DFT results

Crystal; Symmetry; Case; experiment; Functional; Workfunction [eV]
Cu₂S₃; Fdd2; (100)-oriented surface; -; r2SCAN+rVV10; 5.40
CaPd3Si2; C2/m; (11-3) surface; -; r2SCAN meta-GGA; 4.20
Y₄InN₃; P6₃/mmc; (101̄2)-oriented surface; -; r2SCAN meta-GGA; 2.85
C40 tantalum disilicide; P6₄22; (112̄1)-oriented surface; TaSi2 (P6222): work function 4.71 eV (298 K); r2SCAN+rVV10; 4.46
Y₅Ge₆; Cmmm; (131)-oriented surface; -; r2SCAN meta-GGA; 3.80
HfIrSn; P6̄2m; (303̄2)-oriented surface; -; r2SCAN meta-GGA; 4.25
CuAgZn₂; Fm3̄m; (110)-oriented surface; -; r2SCAN meta-GGA; 4.72
Zr₆N₅; C2/m; (131)-oriented surface; -; r2SCAN meta-GGA; 2.59
Sc8RuAg2; C2/m; (40-3) surface; -; r2SCAN meta-GGA; 3.13
V-phase Sc₂AlSi₂; -; (201)-oriented surface; -; r2SCAN+rVV10; 4.10
Sc₄RhIn; F4̄3m; (110)-oriented surface; -; r2SCAN meta-GGA; 3.87
Mn₈Ir; I4/mmm; (301)-oriented surface; -; r2SCAN meta-GGA; 4.48
Li₂Y₄InGe₄; C2/m; (001)-oriented surface; -; r2SCAN meta-GGA; 3.05
TaCo₂B₂; I4/mmm; (103)-oriented surface, without spin polarization; -; r2SCAN meta-GGA; 4.69
CaAg2Ge2; I4/mmm; (103) surface; -; r2SCAN meta-GGA; 4.12
Hf₄RhHg; P4/mmm; (001)-oriented surface; -; DFT (PBEsol); 4.13
CrCoSi; Pnma; (210) surface; -; r2SCAN meta-GGA; 4.65
Mo₅Mn; P4/mmm; (001)-oriented surface; -; r2SCAN meta-GGA; 4.03
Fe₆Ge₂Si; P6̄2m; (202̄1)-oriented surface; -; r2SCAN meta-GGA; 4.41
ZrNb₂C₃; Immm; (103)-oriented surface; -; r2SCAN meta-GGA; 3.40
Hf₄AlSi; I422; (112)-oriented surface; -; r2SCAN+rVV10; 3.69
Zr₆Co₂N; P2₁/c; (103̄)-oriented surface, without spin polarization; -; r2SCAN meta-GGA; 3.75
Zr₄N; Cmce; (221)-oriented surface; -; r2SCAN+rVV10; 3.83
V₅B₆; Cmmm; (101)-oriented surface; -; r2SCAN meta-GGA; 4.66
PaSc₃Os₄; P4/mmm; (312)-oriented surface; -; r2SCAN meta-GGA; 3.45
Fe₃InSi₂; P6/mmm; (202̄1)-oriented surface; -; r2SCAN meta-GGA; 4.41
Th₂C; R3̄m; (101̄7)-oriented surface; -; r2SCAN meta-GGA; 2.81
Ba₂Cu₃Sn₅; Ibam; (211)-oriented surface; -; r2SCAN meta-GGA; 3.59
spinel LiTi₂O₄; Fd3̄m; (100)-oriented surface; -; r2SCAN meta-GGA; 2.58
Ti₃NbC; C2/m; (102̄)-oriented surface; -; r2SCAN meta-GGA; 3.63
CaNi₂Al; Pmma; (001)-oriented surface, without spin polarization; -; r2SCAN meta-GGA; 3.35
Ni₂Ru; Immm; (015)-oriented surface; -; r2SCAN meta-GGA; 4.83